When the sodium–magnesium neutral-atom pair in isolation (most stable electronic state found, E = 0 for the dissociated atoms) is calculated with scalar-relativistic LDA (remark: not checked against measurements), the interaction energy (0.35 Å apart) is 901.3 eV, the interaction energy (0.4 Å apart) is 640.7 eV, the interaction energy (0.45 Å apart) is 471.4 eV, the interaction energy (0.5 Å apart) is 359.1 eV, the interaction energy (0.6 Å apart) is 231.1 eV and the interaction energy (0.7 Å apart) is 152.9 eV.
When HBr attack on a GaCl₂(H₂O)-AsH₂ cluster representing GaAs with Ga–As bond rupture in aqueous medium (explicit solvation by 3 extra waters, 1 molar etchant in preassociated form, bond from metal to entering group formed first) is calculated with PBE0-D3(BJ)/SMD//B3LYP-D4 (remark: this method missed its lab check; the metal has fewer neighbors than in many solids, so may react far more easily than its film; the metal may hold too few waters; ωB97M-V's barriers on metals are below measured ones), the Gibbs energy barrier at 25 °C (largest rise from the reactants or any minimum reached first) is 33.6 kJ/mol and the log10 of the Eyring rate per bond in s⁻¹ (25 °C, 1 mol/L of preassociated etchant) is 6.9.
When one H2O molecule in amorphous TiO₂ network (passing through a ring of 5 Ti and 5 O at one periodic cell's bottleneck, centred 1.6 Å from the nearest atom of the undisturbed structure, closest contact 1.48 Å between H of the gas and O of the glass) is calculated with r2SCAN on r2SCAN+rVV10 geometries (remark: not checked against measurements; a learned potential made the glass; bonds of the glass change; for the intact gas, which may also react with the glass; a lower path may be missing), the barrier to permeation (highest point of the easiest path through the glass, relative to the free gas) is 1.81 eV and the barrier to diffusion (highest point of the easiest path through the glass, relative to the lowest site) is 2.24 eV.
When an O atom (bonded to 3 Ga at 1.83 to 1.95 Å) in amorphous gallium zinc oxide with an atomic Ga:Zn ratio of 5:1 (defect-free, melt-quenched sample 2) is calculated with r2SCAN with semicore states (remark: such values missed their lab check; a learned potential made the glass), the quadrupole coupling C_Q of ¹⁷O is 4.42 MHz.
When a surface C atom (bonded to 3 H, and to C of the adsorbate; 0.8 Å below the adsorbate-free surface's top heavy atom) beside reacted C2H4 (turned into C3H7 (with CH3 from the slab, on Si)) on amorphous SiO2 with 4.1 Si-CH3 per nm² (coverage 0.69 per nm²) is calculated with HSE06 ΔSCF on r2SCAN+rVV10 geometries (remark: its lab check passed, but had no case like this; one small patch, and a learned potential made the glass; other products may be lower), the core-level C 1s binding energy (from the vacuum level of the adsorbate-free surface, calibrated to one measured line) is 289.53 eV.
When Hf₀.₅Zr₀.₅O₂ in the tetragonal P42/nmc phase (in-plane cell vectors of the polar phase's (011) plane scaled by -1% biaxial strain, own orientation of lowest energy, one special quasi-random Hf₁₆Zr₁₆O₆₄ cell) is calculated with r²SCAN (remark: not checked against measurements), the shortest edge of the pseudocubic cell is 5.064 Å, the middle edge of the pseudocubic cell is 5.064 Å and the longest edge of the pseudocubic cell is 5.214 Å.
When an In atom (bonded to 5 O; to 6 O without the defect; 2.74 Å from the defect) at interstitial H (charge -1; as H on metal; nearest metals In at 1.7 Å, Zn at 2.7 Å, In at 2.7 Å, Zn at 3.9 Å and Ga at 3.9 Å) in amorphous InGaZnO4 of low density (5.53 g/cm³) is calculated with HSE06 on r2SCAN geometries (remark: such values missed their lab check, which had only other elements; a learned potential made the glass; usually not the lowest form at this charge; includes a lasting rearrangement of the glass; the sign means little, as η is near 1), the quadrupole coupling C_Q of ¹¹⁵In is -211 MHz.
When an O atom (bonded to 3 In and 1 Zn; 2.90 Å from the defect) at interstitial H (charge -1; as a hydroxyl; nearest metals Zn at 2.5 Å, In at 2.7 Å, Zn at 2.7 Å, In at 3.0 Å and Ga at 3.1 Å) in non-crystalline In–Ga–Zn oxide with [In]:[Ga]:[Zn] = 2:2:1 is calculated with r²SCAN (remark: such values missed their lab check; a learned potential made the glass; metals trap two of the electrons, and in HSE06 such forms are almost never as stable as charge +1), the quadrupole coupling C_Q of ¹⁷O is 1.68 MHz and the field-gradient asymmetry η is 0.54.